Q: What does PBEsol0 give for cubic perovskite TiSrO3?
A: The calculated min. direct gap is 4.379 eV.
When it is measured, the smallest direct gap is 3.75 eV (cubic perovskite).